| compound | symmetry | system | functional | remark | result |
|---|---|---|---|---|---|
| Cu3Mo3Pt2 | R32 | - | r2SCAN meta-GGA | - | calculated bandgap energy 0.00 eV |
| IrV7 | I4/mmm | - | r2SCAN+SOC | - | ΔEf -0.32 eV atom⁻¹ |
| KCuH3 | I4/mmm | - | MS1 | - | electron band mass 0.27 m_e |
| BaRhSi | P213 | (110) plane strained biaxially by -3%, remaining dimensions unchanged | rMS-RPBEl | - | density of states within about 0.4 eV of the Fermi energy 0.680 states/eV per atom |
| SrMgPt2Si2 | P-3m1 | - | HSE06 hybrid DFT | doubtful: it includes the strain energy of another functional's geometry | ΔEf -0.91 eV atom⁻¹ |
| Ag8HfZr | C2/m | - | r2SCAN+SOC | - | density of states within about 0.2 eV of the Fermi energy 0.422 states/eV per atom |
| ScAl3N4 | Amm2 | C2 order | HSE06 hybrid DFT | - | photon energy at which the absorption coefficient reaches 10 μm⁻¹ 5.347 eV; reflectivity R(λ = 589 nm) 13.40 %; real part of the complex refractive index at 589 nm 2.155; extinction coefficient κ (λ = 589 nm) 0.000; real part of the complex refractive index at 193 nm 2.844; extinction coefficient κ (λ = 193 nm) 1.052 |
| Mg8S3Se4Te | P4/mmm | - | GGA-PBEsol | - | cell volume per atom 19.9 Å³ per atom |
| AlGa3N3Sb | Pm | - | r2SCAN meta-GGA | - | calculated bandgap energy 0.00 eV |
| MoSi4Ti3 | Pm | (001) biaxial strain, ε = -3% | DFT-LDA | - | density of states within about 0.2 eV of the Fermi energy 0.580 states/eV per atom |
| MgRuIn | Amm2 | - | HSE06 hybrid DFT | - | calculated bandgap energy 0.00 eV |
| Sn7Si | Cm | - | GGA-PBEsol | - | cell volume per atom 32.5 Å³ per atom |
| CdO4Zn3 | Cm | - | r2SCAN meta-GGA | - | direction-averaged hole mass mh (harmonic mean) 0.471 m_e |
| C20H24N4O10 | P-1 | - | HSE06+D3 | - | calculated bandgap energy 3.01 eV |
| Hf2NbS5Te | P3m1 | - | DFT-LDA | doubtful: it includes the strain energy of another functional's geometry | ΔEf -1.32 eV atom⁻¹ |
| NiRuW | Cmmm | - | rSCAN | doubtful: it includes the strain energy of another functional's geometry | ΔEf 0.10 eV atom⁻¹ |
| CsAgAu2Se2 | C2/m | +1.6% biaxial strain in the (001) plane, other dimensions held | r2SCAN meta-GGA | - | direction-averaged hole mass mh (harmonic mean) 0.526 m_e; strain energy 1.701 meV atom⁻¹; mean biaxial stress (tension positive) 0.549 GPa |
| α-O2Pb | Pbcn | -1.6% axial strain in the [001] direction | GGA-PBEsol | - | strain energy 1.559 meV atom⁻¹; tension-positive uniaxial stress -2.001 GPa |
| AlAsSSe3 | P1 | -0.8% axial strain in the [010] direction | OFR2 | - | cell volume per atom 25.7 Å³ per atom |
| CV2Zr | Cmcm | (010) biaxial strain, ε = -1.2% | PET-OMat-S (machine-learned potential) | - | cell volume per atom 12.8 Å³ per atom |
| BrCsIRb | P4/mmm | -3% uniaxial deformation along [100], cell otherwise fixed | GGA-PBEsol | - | calculated minimum vertical band gap 3.833 eV |
| MgNi2Sc3 | P4/mmm | - | HSE06 hybrid DFT | - | density of states within about 0.2 eV of the Fermi energy 0.477 states/eV per atom |
| C10H2CuF12O4 | P-1 | at 1 GPa | rVV10 | - | maximum site-projected spin moment 0.592 μB |
| GaNi4SbSn2 | I4/mmm | - | r2SCAN meta-GGA | - | ΔEf 0.15 eV atom⁻¹ |